Simulation summary

Calculations on ordered Si0.5Ge0.5 in No. 186 ((10-10) in-plane biaxial strain of -0.5%) with HSE06 hybrid DFT yield a c of 12.80 angstrom, a ρ_calc of 3.945 g/cc, a mean nearest-neighbor separation of 2.392 angstrom, a shortest center-to-vertex distance in the Ge coordination polyhedron of 2.390 angstrom, a largest Ge–ligand distance in the first coordination shell of 2.411 angstrom and a perpendicular strain ε_⊥ along the (10-10) normal of 0.221 %.
Calculations on BaZn2Ni in No. 160 with r2SCAN meta-GGA (remark: doubtful: two programs disagree under PBEsol) yield a c of 16.87 angstrom.
Calculations on TiAl3-type TaPd3 (+3.6% uniaxial deformation along [100]) with r2SCAN meta-GGA yield a c of 7.957 angstrom, a ρ_calc of 13.55 g/cc, a mean nearest-neighbor separation of 2.750 angstrom, a shortest center-to-vertex distance in the Ta coordination polyhedron of 2.742 angstrom, a largest Ta–ligand distance in the first coordination shell of 2.848 angstrom and an avg. transverse strain ε_T of -1.285 %. As measured, unstrained TaPd3 (D022, I4/mmm) has a = 3.88, c = 7.978 Å.
With r2SCAN meta-GGA, we obtain for Sr3Ag2Mg2P4 in No. 164 ((10-10) in-plane biaxial strain of -1%) a c of 15.42 angstrom, a ρ_calc of 4.271 g/cc, a mean nearest-neighbor separation of 2.727 angstrom, a shortest center-to-vertex distance in the Sr coordination polyhedron of 3.136 angstrom, a largest Sr–ligand distance in the first coordination shell of 3.665 angstrom and a perpendicular strain ε_⊥ along the (10-10) normal of 0.545 %.